Simulation summary

a trigonal Au1 Ga3 Sc2(11-20) slab (P3m1, no. 156) (slab thickness = 6.5 Å) was studied in AM05 (remark: doubtful: it includes the strain energy of another functional's geometry), where its E_surf equals 1.5 J/m².

Within PBEsol, a trigonal Al2 Ga2 La1 Y1(11-20) slab (P-3m1, no. 164) (slab thickness = 8.6 Å) is found to have an electron work function of 4.0 eV.

Ir substituting for Pd in L12 PdCu3 (Pm-3m) (1 in 8) was studied in HSE06, where its substitutional energy equals 1.3 eV.

Within r2SCAN, an Al-on-Ag substitution in tetragonal silver gallium telluride (AgGaTe₂) (I-42d, no. 122) (1-in-8 replacement) is found to have an a-axis lattice constant of 6.390 Å, a unit cell dimension c of 12.20 Å, an average of the 4 shortest interatomic distances from the doping site of 2.663 Å and a change in average atomic volume of 1.425 %.

Within HSE06, a Mg-on-Pt substitution in L12 MnPt₃ (Pm-3m, no. 221) (1-in-24 replacement) (remark: doubtful: the cells may be in different spin or electronic states, so their differences needn't come from the stated change) is found to have a net magnetic moment of the simulation cell (spin only) of 38.12 Bohr magnetons.

Sb substituting for Ge in SiGe (Pnnm) (1 in 16) was studied in r2SCAN, where its a-axis lattice constant equals 5.566 Å, its lattice constant b equals 7.882 Å, its unit cell dimension c equals 3.937 Å, its average of the 4 shortest interatomic distances from the doping site equals 2.596 Å and its change in average atomic volume equals 1.305 %.

Hf substituting for Sc in Mg2ScBiO6 (R3) (1 in 7) was studied in HSE06, where its calculated widest DOS gap near the Fermi level E_F equals 3.269 eV and its calculated electronic gap between occupied and empty levels equals 0.000 eV.

Within r2SCAN, Mn substituting for Co (12-fold site) in Co21B6Sn2 (Fm-3m) (1 in 21) (remark: doubtful) is found to have a substitutional energy of -0.7 eV.

Within r2SCAN, tetragonal Cu8 Ge1 (I4/mmm, no. 139) is found to have an a-axis lattice constant of 7.610 Å, a unit cell dimension c of 3.679 Å, a theoretical density of 9.056 g/cm3, a mean nearest-neighbour (NN) spacing of 2.519 Å and a shortest interatomic distance d_min of 2.505 Å.

Within PET-MAD-S 1.6 (machine-learned potential), triclinic ordered Ba₁.₅Sr₀.₅SnTe₃ (P1, no. 1) is found to have a bulk modulus K of 23 GPa.

Within HSE06+D3(BJ), Cl substituting for I in LaFBrI (R3m) (1 in 7) is found to have a calculated widest DOS gap near the Fermi level E_F of 4.127 eV and a calculated electronic gap between occupied and empty levels of 4.127 eV.

Within HSE06, a hexagonal Sc1 Ti2 Zn6(10-10) slab (P6/mmm, no. 191) (slab thickness = 6.4 Å) is found to have a DOS within ~0.2 eV of E_F of 0.852 states/eV per atom.

The (100) surface of YCo2AlC (Cmcm) (7.6 Å film) was studied in PBEsol, where its E_surf equals 2.3 J/m².

Within r2SCAN, Fe2Ir (C2/m) is found to have a total magnetic moment per atom of 2.2 μB/atom.

P substituting for S (site 3 of 4) in HgZn3S4 (Pm) (1 in 16) was studied in PBEsol, where its substitutional energy equals 2.3 eV.

A neutral O vacancy in Zr5Ge3O (P63/mcm) (36-atom cell) was studied in HSE06, where its DOS within ~0.4 eV of E_F equals 0.355 states/eV per atom.

Sn substituting for Ga in Hf4FeGa (P4/mcc) (1 in 4) was studied in MACE-MPA-0 (machine-learned potential), where its substitutional energy equals 0.2 eV.

Within HSE06, a trigonal Pt2 Rh1 Ru3(11-20) slab (P3m1, no. 156) (slab thickness = 6.8 Å) is found to have an electron work function of 4.7 eV.

A Ge-on-Ga substitution in cubic Fe1 Ga1 Mn1 Mo1 (F-43m, no. 216) (1-in-8 replacement) was studied in LDA (remark: doubtful: it includes the strain energy of another functional's geometry), where its substitutional energy equals 0.1 eV.

A neutral vacant P site (site 6 of 6) in triclinic In7 P6 Sb1 (P1, no. 1) (28-atom supercell) was studied in HSE06, where its calculated electronic gap between occupied and empty levels equals 0.000 eV.

Within optB86b-vdW, monoclinic Au2 S2 Se2 Sn1 Sr1 (C2, no. 5) (remark: doubtful: it includes the strain energy of another functional's geometry) is found to have a formation energy referenced to the I222 phases of SrAu₂SnSe₄ and SrAu₂SnS₄ of 2.052 meV/atom.

Within PBEsol, an orthorhombic Bi2 Mg1 Sr2(100) slab (Cmc2₁, no. 36) (slab thickness = 4.9 Å) is found to have a calculated minimum direct band gap of 0.536 eV.

Within HSE06, the (100) surface of Cd3Zn2SeTe4 (Imm2) (8.8 Å film) is found to have an E_vac − E_CBM of 3.5 eV.

A neutral vacant Br site (site 1 of 4) in orthorhombic phosphorus pentabromide (PBr₅) (Pbcm, no. 57) (48-atom supercell, Br-rich conditions) was studied in HSE06 (remark: doubtful: it includes the strain energy of another functional's geometry), where its E_f equals 1.7 eV.